Simulation summary

Formula  Space group  Case  observed  Functional  Remark  Result
MgCdC12  P6/mmm  -  -  PBE  doubtful: it relaxed to a cell whose proportions differ from the given one's by over 8%  V/N 13.3 Å^3/atom
β-BiPd  -  -  -  r2SCAN  -  density of states within about 0.4 eV of the Fermi energy 0.449 states/eV per atom
SrMn4O8  R-3m  -  -  PBE+U  -  unit cell dimension a 5.988 Å; c-axis lattice parameter 18.08 Å
Sr2ZrTiO6  Amm2  -  -  r2SCAN+rVV10  -  average electron effective mass 0.74 m_e
ZrHf3O8  Immm  -  -  LAK  doubtful: it includes the strain energy of another functional's geometry  ΔH_f -3.90 eV per atom
Y2ScAlN4  P2/m  -  -  PET-OMAD-S+D3(BJ) (machine-learned potential)  -  ΔH_f -1.76 eV per atom
ZrWN2  P4/mmm  -  -  MACE-MPA-0 (machine-learned potential)  -  V/N 11.3 Å^3/atom
Ge8Si7C  Cm  at 2 GPa  -  LDA  -  density of states within about 0.4 eV of the Fermi energy 0.080 states/eV per atom
HfSnSSe3  -  nanosheet  -  LDA  -  density of states within about 0.2 eV of the Fermi energy 0.211 states/eV per atom
Au  Fm-3m  at 16 GPa  Au (ccp, Fm-3m) at ambient pressure: melting point 1063 °C  PBEsol  -  density of states within about 0.2 eV of the Fermi energy 0.269 states/eV per atom; Fermi velocity averaged over the Fermi surface 13.77 10⁵ m/s; melting temperature 1929 K
Pb2GeSTe2  P3m1  -  -  PBEsol  -  average electron effective mass 0.13 m_e
Mo4Se7Te  Pm  +1.5% biaxial strain in the (001) plane  -  LDA  -  theoretical band gap 0.56 eV
aluminum nitride (AlN)  P-6m2  -  AlN (P63mc): shear modulus 137 GPa (ceramic, 298 K); AlN (hexagonal, P63mc): Young's modulus 350 GPa (ceramic, approximate)  r2SCAN+rVV10  -  G_H 54.28 GPa; Hill Young's modulus E_H 139.5 GPa; C11 439.4 GPa; C13 32.03 GPa; C33 36.55 GPa
MgHg3S3Se  Pm  -  -  PET-MAD-S 1.6 (machine-learned potential)  -  ΔH_f -0.57 eV per atom
Fe2OF3  Cmcm  -  -  SCAN  not the ground state  maximum atom-resolved spin moment 4.086 Bohr magnetons
Ge3Si  R3m  -  -  SevenNet-0 (machine-learned potential)  -  V/N 22.6 Å^3/atom
TaTi3Si3Ge  Pm  -  -  PBEsol  -  Ta-site bond length averaged over the 12 nearest neighbours 2.790 Å
Mn2Fe5Co  Amm2  -  -  PBEsol  -  density of states within about 0.2 eV of the Fermi energy 1.181 states/eV per atom; spin polarization ratio near the Fermi energy 36.29 %; maximum atom-resolved spin moment 2.149 Bohr magnetons
Sr2PH  P4/mmm  on the lattice of Sr2AsH  -  PBE  doubtful: differences from other cells or methods may come from unequal k-meshes, smearings or other settings  bulk modulus B 30 GPa
niobium nitride (NbN)  Fm-3m  -  NbN (phase not stated): formation enthalpy -59 kcal/mol (298 K)  PW91  -  ΔH_f -1.02 eV per atom
KLaMoO4  P4/nmm  -  -  PBEsol  -  C13 57.76 GPa; C33 148.8 GPa; C44 30.95 GPa; maximum atom-resolved spin moment 0.414 Bohr magnetons; Poisson's ratio (Voigt–Reuss–Hill average) 0.306; polycrystalline longitudinal sound velocity 5.322 km/s
2H-silicon carbide  -  started as wurtzite  SiC (phase not stated): shear modulus 187 GPa (ceramic), Young's modulus 420 GPa (297 K, CVD)  revPBE  -  G_H 188.3 GPa; Hill Young's modulus E_H 435.9 GPa; C11 494.0 GPa; C12 98.84 GPa; C13 46.01 GPa
rock-salt TiN  Fm-3m  -  -  r2SCAN  without LO-TO splitting  top zone-centre optical mode 526 cm⁻¹
BiVN2F2  Cmmm  +6.75% shear strain between [001] and [100]  -  revTPSS  -  net spin moment 0.20 μB per atom
cubic cesium lead bromide  Pm-3m  +0.75% shear strain between [001] and [110]  -  HSEsol  -  theoretical smallest direct gap 2.362 eV
B2NAs  P-6m2  -  -  PBE0@PBE  -  theoretical smallest direct gap 1.369 eV
LiNbO3-type magnesium metastannate  -  at 5 GPa  -  HSE06@PBE  -  theoretical smallest direct gap 4.474 eV
LaYAl2O6  P-3m1  -  -  MACE-MPA-0+D3(BJ) (machine-learned potential)  -  bulk modulus B 154 GPa
In6P2AsSb3  Pmm2  -  -  PBEsol  -  V/N 30.3 Å^3/atom
In2GaAlO6  R3  +2% uniaxial strain along [0001]  -  HSE06@PBE  -  theoretical band gap 3.76 eV
HfSn3S8  C2/m  +0.5% biaxial strain in the (100) plane  -  r2SCAN+D3(BJ)  -  unit cell dimension a 13.39 Å; b-axis length 3.663 Å; c-axis lattice parameter 12.75 Å; volumetric mass density 4.748 g/cc; mean distance to the closest neighbouring atom 2.559 Å; shortest bond length from S to its first coordination sphere 2.545 Å
Ga2CO  R3m  -  -  SevenNet-l3i5 (machine-learned potential)  -  ΔH_f -0.50 eV per atom